Calculated properties

crystal; symmetry; system; functional; remark; result
Fe2MnSi; Fm-3m, no. 225; +1.2% shear, axes [110] and [001]; MACE-MPA-0 (machine-learned potential); -; "strain energy per atom 0.734 meV/atom; σ_shear 1.806 GPa"
AlNi6Zr; P4/mmm, no. 123; (110) in-plane biaxial strain of +3%; EAM (force field); -; "strain energy per atom 14.09 meV/atom; ⟨σ∥⟩ (tension positive) 5.713 GPa"
TaNbSi2C4; P3m1; -3% biaxial strain in the (10-10) plane; DFT-PBEsol; -; "strain energy per atom 30.49 meV/atom; ⟨σ∥⟩ (tension positive) -13.86 GPa"
palmierite-type Ba3Nb2O8; R-3m; -3% biaxial strain in the (10-10) plane; DFT-r2SCAN; -; "strain energy per atom 15.40 meV/atom; ⟨σ∥⟩ (tension positive) -4.805 GPa"
MgSeTe4Zn4; Imm2, no. 44; +2.4% axial strain in the [001] direction; DFT-PBEsol; -; "strain energy per atom 1.973 meV/atom; uniaxial tensile stress (negative in compression) 0.978 GPa"
GaInN2; R3m, no. 160; (0001) in-plane biaxial strain of +2%; DFT-r2SCAN; -; "strain energy per atom 10.26 meV/atom; ⟨σ∥⟩ (tension positive) 6.092 GPa"
body-centered cubic molybdenum; -; (110) in-plane biaxial strain of +0.8%; PET-OMAD-S (machine-learned potential); -; "strain energy per atom 2.277 meV/atom; ⟨σ∥⟩ (tension positive) 2.869 GPa"
Ta6NiPt3; Amm2; -1.5% biaxial strain in the (100) plane; PET-OMat-S (machine-learned potential); -; "strain energy per atom 9.570 meV/atom; ⟨σ∥⟩ (tension positive) -6.254 GPa"
Bi2In4PSb; I-4, no. 82; +3% biaxial strain in (001), no Poisson relaxation; MACE-MPA-0 (machine-learned potential); -; "strain energy per atom 15.52 meV/atom; ⟨σ∥⟩ (tension positive) 2.201 GPa"
AlBN2; Pmn2_1, no. 31; (001) in-plane biaxial strain of -1.5%; DFT-PBEsol; -; "strain energy per atom 7.121 meV/atom; ⟨σ∥⟩ (tension positive) -9.516 GPa"
F6MoSr; P312, no. 149; (11-20) in-plane biaxial strain of +1.6%; DFT-HSE06; doubtful: the cells may differ in a second way, such as a distortion that only some of them made, so their differences needn't come from the stated change; "strain energy per atom 1.001 meV/atom; ⟨σ∥⟩ (tension positive) 0.776 GPa"
wurtzite ZnO; P63mc; -3% biaxial strain in the (10-10) plane; DFT (LDA); -; "strain energy per atom 11.88 meV/atom; ⟨σ∥⟩ (tension positive) -5.372 GPa"
InGaAl2O6; R-3; -1% uniaxial strain along [0001]; DFT-r2SCAN; -; "strain energy per atom 0.907 meV/atom; uniaxial tensile stress (negative in compression) -2.777 GPa"
AlN2Sc; P3m1, no. 156; -0.75% axial strain in the [11-20] direction; DFT-r2SCAN; -; "strain energy per atom 0.514 meV/atom; uniaxial tensile stress (negative in compression) -1.466 GPa"
CdHgS4Zn2; P-42m, no. 111; +3.6% shear, axes [110] and [001]; DFT-r2SCAN; -; "strain energy per atom 2.942 meV/atom; σ_shear 1.169 GPa"
Ga2STe; P6_3mc, no. 186; (0001) in-plane biaxial strain of +1.6%; r2SCAN+D3(BJ); -; "strain energy per atom 4.441 meV/atom; ⟨σ∥⟩ (tension positive) 1.669 GPa"